DFT results

LAK on r²SCAN geometries run on amorphous In-Ga oxide (In:Ga = 1:2), In atom (bonded to 6 O; 3.82 Å from the defect) at an O vacancy holding two H (charge 0; as two H on metals; the missing O was bonded to 2 In and 1 Ga; nearest metals Ga at 1.9 Å, Ga at 2.7 Å, In at 2.9 Å, Ga at 3.2 Å and In at 3.3 Å) (remark: such values missed their lab check, which had only other elements; a learned potential made the glass) finished: ¹¹⁵In NQCC (C_Q) = -180 MHz
r2SCAN meta-GGA run on amorphous In2O3 (a-In2O3), In atom (bonded to 6 O; 2.25 Å from the defect) at an O vacancy holding one H (charge +1; as H on metal; the missing O was bonded to 4 In; nearest metals In at 1.9 Å, In at 2.2 Å, In at 2.2 Å, In at 2.7 Å and In at 3.4 Å) (remark: such values missed their lab check, which had only other elements; a learned potential made the glass) finished: ¹¹⁵In NQCC (C_Q) = 199 MHz, η_Q = 0.43
r2SCAN meta-GGA run on amorphous ternary oxide containing indium and gallium in a mole ratio of 2 to 1, In atom (neighbours O at 2.13, 2.16, 2.19 and 2.20 Å; H at 1.83 Å; nearest metal Ga at 3.04 Å; 1.82 Å from the defect) at an O vacancy holding one H (charge -1; as H on metal; the missing O was bonded to 4 In; nearest metals In at 2.0 Å, In at 2.2 Å, In at 2.4 Å, In at 2.6 Å and Ga at 3.4 Å) (remark: such values missed their lab check, which had only other elements; a learned potential made the glass; it may ionize in a larger cell; metals trap two of the electrons, and in HSE06 such forms are almost never as stable as charge +1; includes a lasting rearrangement of the glass) finished: ¹¹⁵In NQCC (C_Q) = -183 MHz, η_Q = 0.87
HSE06 on r²SCAN geometries run on amorphous 10:1:1 indium-gallium-zinc oxide, In atom (bonded to 6 O; 2.69 Å from the defect) at interstitial H (charge +1; as a hydroxyl; nearest metals Zn at 2.5 Å, In at 2.7 Å, In at 2.8 Å, In at 2.8 Å and In at 3.4 Å) (remark: such values missed their lab check, which had only other elements; a learned potential made the glass) finished: ¹¹⁵In NQCC (C_Q) = -373 MHz
r²SCAN with semicore states run on amorphous 3:2:1 indium-gallium-zinc oxide, In atom (bonded to 5 O at 2.05 to 2.27 Å), pristine structure from quench run 4 (remark: such values missed their lab check, which had only other elements; a learned potential made the glass) finished: ¹¹⁵In NQCC (C_Q) = 168 MHz
r2SCAN meta-GGA run on amorphous 2:3:1 indium-gallium-zinc oxide, In atom (bonded to 6 O; 3.86 Å from the defect) at interstitial H (charge +1; as a hydroxyl; nearest metals In at 2.5 Å, In at 2.6 Å, In at 2.8 Å, In at 2.9 Å and Ga at 3.1 Å) (remark: such values missed their lab check, which had only other elements; a learned potential made the glass) finished: ¹¹⁵In NQCC (C_Q) = 226 MHz, η_Q = 0.63
LAK on r²SCAN geometries run on amorphous In-Zn oxide (In:Zn = 2:1), In atom (bonded to 6 O at 2.10 to 2.24 Å), defect-free, quenched sample 8 (remark: such values missed their lab check, which had only other elements; a learned potential made the glass) finished: ¹¹⁵In NQCC (C_Q) = 182 MHz
r2SCAN meta-GGA run on amorphous InGaZnO4 of low density (4.75 g/cm³), In atom (bonded to 5 O; 3.67 Å from the defect) at an O vacancy with one H 4.1 Å away (charge +1; as H on metal; the missing O was bonded to 2 Ga and 1 Zn; the metals nearest to the vacant site are Zn at 2.0 Å, Ga at 2.5 Å, Ga at 3.3 Å, In at 3.6 Å and In at 3.7 Å) (remark: such values missed their lab check, which had only other elements; a learned potential made the glass; includes a lasting rearrangement of the glass) finished: ¹¹⁵In NQCC (C_Q) = 308 MHz, η_Q = 0.39
HSE06 on r²SCAN geometries run on amorphous ternary oxide containing indium and zinc in a mole ratio of 1 to 1, In atom (bonded to 5 O; to 4 O without the defect; 2.60 Å from the defect) at interstitial H (charge +1; as a hydroxyl; nearest metals Zn at 2.5 Å, In at 2.6 Å, In at 2.6 Å, In at 2.7 Å and In at 3.1 Å) (remark: such values missed their lab check, which had only other elements; a learned potential made the glass; includes a lasting rearrangement of the glass) finished: ¹¹⁵In NQCC (C_Q) = 207 MHz
r²SCAN with semicore states run on amorphous 3:1:1 indium-gallium-zinc oxide, In atom (bonded to 6 O at 2.03 to 2.64 Å), pristine structure from quench run 7 (remark: such values missed their lab check, which had only other elements; a learned potential made the glass) finished: ¹¹⁵In NQCC (C_Q) = 211 MHz
LAK on r²SCAN geometries run on amorphous ternary oxide containing indium and gallium in a mole ratio of 3 to 1, In atom (bonded to 4 O at 2.03 to 2.09 Å), pristine structure from quench run 8 (remark: such values missed their lab check, which had only other elements; a learned potential made the glass) finished: ¹¹⁵In NQCC (C_Q) = 219 MHz
HSE06 on r²SCAN geometries run on amorphous ternary oxide containing indium and zinc in a mole ratio of 5 to 1, In atom (bonded to 5 O; to 4 O without the defect; 3.18 Å from the defect) at an O vacancy (charge +2; the missing O was bonded to 3 In; nearest metals In at 2.3 Å, In at 2.5 Å, In at 3.2 Å, In at 3.6 Å and In at 3.7 Å) (remark: such values missed their lab check, which had only other elements; a learned potential made the glass; includes a lasting rearrangement of the glass) finished: ¹¹⁵In NQCC (C_Q) = -269 MHz